Computed values

With PBEsol, we obtain for AgCu₂Sn₂ (#187) (remark: without LO-TO splitting) a highest zone-center phonon of 208 cm-1.
In the lab, Ta2Al (P42/mnm) shows a band gap of 0 eV (metallic, no gap). With r2SCAN, we obtain for Ta2Al (Cmcm) a theoretical band gap of 0.00 eV.
In experiments on unstrained Pt3In (Cu3Au type, Pm-3m), the band gap is 0 eV (a metal, no gap). Calculations on L12 Pt₃In (+0.8% isotropic strain within the (111) plane) with LDA yield a theoretical band gap of 0.00 eV.
Calculations on Mn₅Al₃ (#229) with HSE06 yield a formation energy of -0.05 eV/atom.
With N12, we obtain for Sc4Zn3AgSn4 (Imm2) a density of states within about 0.4 eV of the Fermi level of 0.439 states/eV per atom.
With PBEsol, we obtain for BaSrCu₂As₂ (#164) a bulk modulus of 62 GPa.
Calculations on SrAg2S2 (P-3m1) with optB88-vdW yield a hole mass (harmonic mean over directions) of 0.354 m_e.
With HSE06, we obtain for cubic Laves phase ZrCo₂ (+1.6% uniaxial strain parallel to [001]) a theoretical band gap of 0.00 eV.
Calculations on 4H-germanium (#194) (-2.4% strain along the [11-20] axis, no transverse cell relaxation) with PET-OMat-S (machine-learned potential) yield an energy relative to the unstrained cell of 5.334 meV/atom and a uniaxial stress, positive in tension of -3.014 GPa.
Calculations on Ta₆NiPt₃ (#38) (+0.75% isotropic strain within the (100) plane) with HSE12s yield a theoretical band gap of 0.00 eV.
With Tersoff (force field), we obtain for GeSi₃ (#51) (-1% uniaxial strain parallel to [100]) an energy relative to the unstrained cell of 0.908 meV/atom and a uniaxial stress, positive in tension of -1.392 GPa.
Calculations on delafossite copper indium oxide (-0.75% uniaxial strain parallel to [11-20]) with MACE-MPA-0 (machine-learned potential) yield a lowest optical phonon at the zone centre (negative if imaginary) of 111.9 cm⁻¹.
Calculations on Ag₂HgSiTe₄ (#31) with r2SCAN (remark: without LO-TO splitting) yield a highest zone-center phonon of 354 cm-1.
Calculations on Hf₂TaC₃ (#164) with RPA@r2SCAN (remark: doubtful: it includes the strain energy of another functional's geometry) yield a formation energy of -0.98 eV/atom.
With r2SCAN, we obtain for Li₃Lu₂ScS₆ (#162) a lowest optical phonon at the zone centre (negative if imaginary) of 74.67 cm⁻¹, a mean electronic relative permittivity of 5.733, a long-wavelength refractive index (mean over directions) of 2.394 and a birefringence (extraordinary less ordinary index) of -0.272.
With rMGGAC, we obtain for Ga₄AlN₂Sb₃ (#160) a density of states within about 0.2 eV of the Fermi level of 0.172 states/eV per atom.
In experiments on ZnSe (F-43m), the thermal conductivity is 0.19 W/(cm K) (300 K, lattice part), the thermal conductivity is 18 W/(m K) (polycrystal, CVD) and the thermal conductivity is 18 W/(m K) (300 K, CVD material). Calculations on wurtzite ZnSe (P63mc) with PET-OMAD-S+D3(BJ) (machine-learned potential) yield a mean lattice thermal conductivity at 300 K of 17.98 W/(m K), a lattice thermal conductivity across the c axis at 300 K of 17.45 W/(m K), a lattice thermal conductivity along the c axis at 300 K of 19.04 W/(m K) and a mean lattice thermal conductivity at 300 K with a single isotope of each element of 18.85 W/(m K).
Calculations on Fr₂AsOF₅ (#107) with r2SCAN yield a theoretical band gap of 4.00 eV.
With PBEsol+U+SOC, we obtain for LaPd₂Pt₂Ag (#44) (lattice fixed to that of SrPd₂Pt₂Ag) a density of states within about 0.2 eV of the Fermi level of 0.752 states/eV per atom.
Calculations on Be₂Zn₃CdSe₂Te₄ (#5) with vdW-DF2 yield an electron effective mass of 0.09 m_e.
Calculations on Sc₄AlGaN₂ (#187) with PET-OMat-S (machine-learned potential) yield a shear modulus (Hill average) of 64.79 GPa, a Young's modulus (Hill average) of 159.0 GPa, an elastic constant C11 of 186.5 GPa, an elastic constant C12 of 61.79 GPa, an elastic constant C13 of 48.53 GPa and an elastic constant C33 of 183.3 GPa.
With PBEsol, we obtain for Sr3YO (Pm-3m) a formation energy of -0.81 eV/atom.
With r2SCAN, we obtain for CdCuOS (#129) (remark: without LO-TO splitting) a highest zone-center phonon of 594 cm-1.
Calculations on RuIr3 (Cmmm) with r2SCAN yield a lattice constant a of 5.414 Å, a lattice constant b of 7.660 Å, a lattice constant c of 2.704 Å, a density of 20.07 g/cm³ and a mean distance to the nearest neighbour of 2.704 Å.